DFT results

* Ga3P4 (gallium phosphide) (space group P63/mmc): r2SCAN+rVV10 mean atomic volume 19.7 Å^3/atom